When Sn(NMe2)4 adsorbed on fluorinated monoclinic ZrO2(-111), with 18.0 F per nm² (coverage 0.75 per nm², intact) is calculated with ωB97M-V//r²SCAN+rVV10 (remark: not checked against measurements; the surface is metastable, as it has a lower form; a bond of the surface opens), the adsorption energy (negative if bound) is -2.23 eV.

We ran RPBE//rev-vdW-DF2 on POF3* on Mo(110) (remark: the same calculation in rev-vdW-DF2 missed its lab check) and found that its adsorption energy (negative if bound) is -0.71 eV and its formation energy (against H2O(g), PH3(g), HF(g) and H2(g)) is -1.94 eV.

When [CH3][N]1[SiH]2[N]([CH3])[C]12[CH3] adsorbed on Co(0001) is calculated with optB88-vdW//rev-vdW-DF2 (remark: the same calculation in rev-vdW-DF2 missed its lab check; some starts fell apart, so it may be short-lived), the adsorption energy (negative if bound) is -3.33 eV and the formation energy (against CH4(g), NH3(g), SiH4(g) and H2(g)) is 1.98 eV.

We ran RPA+rSE@PBEsol//r²SCAN+rVV10 on acetic acid adsorbed on dried amorphous SiO2, with strained, exposed Si and 1.4 free OH per nm² (non-dissociative adsorption, θ = 0.69 nm⁻²) (remark: the same calculation in CCSD(T)-corrected RPA+rSE missed its lab check; one small patch, and a learned potential made the glass; the surface is metastable, as it has a lower form; at best metastable, as a reacted form is lower in r2SCAN+rVV10) and found that its adsorption energy (negative if bound) is -1.45 eV.

When SiCl4 adsorbed on Si-terminated PtSi(011) (axes b < a < c) precovered with 15.8 Si per nm² (in-plane cell area 1.58 nm²) is calculated with r²SCAN+rVV10//rev-vdW-DF2 (remark: the same calculation in rev-vdW-DF2 missed its lab check on clean surfaces; the search may have missed a lower arrangement of the layer), the adsorption energy (negative if bound) is -0.45 eV and the change in adsorption energy from the clean surface (positive if weaker) is -0.01 eV.

When pyrrole adsorbed on bare Si(100), with buckled dimers (p(2×2)) (non-dissociative adsorption, θ = 0.85 nm⁻²) is calculated with RPBE-D3//r²SCAN+rVV10 (remark: the same calculation in r2SCAN+rVV10 missed its lab check), the adsorption energy (negative if bound) is -1.11 eV.

We ran optB88-vdW//rev-vdW-DF2 on the CH3CH(CH3)CH3 adsorbate on the Al/Ni-terminated NiAl(110) facet (remark: the same calculation in rev-vdW-DF2 missed its lab check) and found that its adsorption energy (negative if bound) is -0.45 eV and its formation energy (against CH4(g) and H2(g)) is 1.45 eV.

When CO adsorbed at the hydroxylated (001) surface of anatase TiO2, with a terminal OH density of 4.7 nm⁻² (non-dissociative adsorption, θ = 0.78 nm⁻²) is calculated with RPBE-D3//r²SCAN+rVV10 (remark: not checked against measurements; the real surface's reconstruction is left out), the adsorption energy (negative if bound) is -0.25 eV.

When the CH2CCHCCH adsorbate on the Al/Rh-terminated RhAl(110) facet is calculated with RPBE//rev-vdW-DF2 (remark: the same calculation in rev-vdW-DF2 missed its lab check), the adsorption energy (negative if bound) is -1.88 eV and the formation energy (against CH4(g) and H2(g)) is 7.76 eV.

We ran rev-vdW-DF2//r²SCAN+rVV10 on B2H6 on the bare MgO(100) surface (non-dissociative adsorption, θ = 0.71 nm⁻²) (remark: not checked against measurements; at best metastable, as a reacted form is lower in r2SCAN+rVV10) and found that its adsorption energy (negative if bound) is -0.27 eV.

When EtI adsorbed on amorphous Si2N2O with 1.7 NH2, 3.4 OH and 3.4 NH per nm² (non-dissociative adsorption, θ = 0.85 nm⁻²) is calculated with r²SCAN+rVV10 (remark: not checked against measurements; one small patch, and a learned potential made the glass; the surface is metastable, as it has a lower form), the adsorption energy (negative if bound) is -0.53 eV.

When ZrCl4 adsorbed on bare bixbyite Y2O3(111) (coverage 0.52 per nm², intact) is calculated with rev-vdW-DF2//r²SCAN+rVV10 (remark: not checked against measurements), the adsorption energy (negative if bound) is -3.46 eV.

We ran r²SCAN+rVV10 on HBr on the chlorinated monoclinic HfO2(-111) slab, terminal Cl at 2.3 nm⁻² and bridging Cl at 6.9 nm⁻² (non-dissociative adsorption, θ = 0.76 nm⁻²) (remark: not checked against measurements) and found that its adsorption energy (negative if bound) is -0.28 eV.

When the Rh(C2H4)2(acac)/Rh(111) adsorption system (acac: acetylacetonate) is calculated with optB88-vdW//rev-vdW-DF2 (remark: the same calculation in rev-vdW-DF2 missed its lab check), the adsorption energy (negative if bound) is -2.48 eV and the formation energy (against Rh(s), CH4(g), H2O(g) and H2(g)) is 7.36 eV.

When H2* on H-precovered Ru(0001), 13.8 H nm⁻² (in-plane cell area 1.02 nm²) is calculated with optB88-vdW//rev-vdW-DF2 (remark: the same calculation in rev-vdW-DF2 missed its lab check on clean surfaces), the adsorption energy (negative if bound) is -0.14 eV.

When Me2S2 adsorbed on bare Cu(111) (non-dissociative adsorption, θ = 1.14 nm⁻²) is calculated with rev-vdW-DF2 (remark: the same calculation in r2SCAN+rVV10 missed its lab check; at best metastable, as a reacted form is lower in r2SCAN+rVV10), the adsorption energy (negative if bound) is -1.04 eV.